{"formula": "monoclinic indium gallium zinc oxide", "sg": "P2/m, #10", "case": "V_Zn–V_O center, Ga and Zn ordered in rows, charge +1, spin 1/2, on the O site with 2 Ga and 2 Zn at a mean 1.99 Å, about C1 symmetry, nucleus: In with 6 O at 2.12 to 2.23 Å, 2.22 Å from the atom with the most spin", "xc": "HSE", "remark": "the isotropic part lacks core polarization", "isotropic part of the ¹¹⁵In hyperfine interaction [MHz]": -205, "b(¹¹⁵In) (A∥ = a + 2b) [MHz]": 2.75}
{"formula": "bixbyite indium sesquioxide", "sg": "Ia-3, #206", "case": "point defect Ga_In, charge +1, spin 1/2, on the In site with 6 O at a mean 2.18 Å, about C1 symmetry, nucleus: In with 6 O at 2.12 to 2.32 Å, 4.85 Å from the atom with the most spin", "xc": "r²SCAN on HSE06 geometries", "remark": "the isotropic part lacks core polarization", "isotropic part of the ¹¹⁵In hyperfine interaction [MHz]": -90.0, "b(¹¹⁵In) (A∥ = a + 2b) [MHz]": 1.88}